Calculated properties

We ran PBEsol on Ni6As2P [P-6] and found that its length of lattice vector a is 5.946 angstrom, its c lattice constant is 3.441 angstrom, its density is 8.401 g/cc, its ⟨d_NN⟩ is 2.270 angstrom, its shortest Ni nearest-neighbour distance is 2.189 angstrom and its first-shell Ni bond distance (max.) is 2.882 angstrom. We ran WC on Cr6CoCu [P-6m2] (in the V6CoCu lattice) and found that its D(E) averaged from about 0.2 eV below to about 0.2 eV above E_F is 1.352 states/eV per atom, its spin polarization ratio near the Fermi energy is -12.42 % and its highest spin moment of any atom is 1.298 μ_B. We ran PBEsol on a nanosheet of VSnSe3S (+0.8% equibiaxial in-plane strain) and found that its ⟨d_NN⟩ is 2.451 angstrom, its out-of-plane distance between the outermost atoms is 3.065 angstrom, its shortest S nearest-neighbour distance is 2.263 angstrom and its first-shell S bond distance (max.) is 2.263 angstrom. When ordered W0.5Mo0.5Se2 [Cc] is calculated with GFN1-xTB (tight binding) (remark: doubtful: it relaxed to a cell whose proportions differ from the given one's by over 8%), the volume is 19.2 Å3/atom. We ran PET-OMAD-S (machine-learned potential) on Ti2TaRu3 [P4/mmm] (remark: without LO-TO splitting) and found that its highest phonon wavenumber at q = 0 (without LO–TO splitting) is 331 1/cm. When MoCu [P4/mmm] is calculated with PBEsol, the volume is 13.3 Å3/atom. We ran PBEsol on CaNdV2O5 [P4/mmm] (in the BaNdV2O5 lattice) (remark: doubtful: the cells may be in different spin or electronic states, so their differences needn't come from the stated change) and found that its D(E) averaged from about 0.2 eV below to about 0.2 eV above E_F is 1.318 states/eV per atom and its spin polarization ratio near the Fermi energy is 60.78 %. We ran LDA on TaSbO5 [Pm] (remark: doubtful) and found that its volume is 13.5 Å3/atom.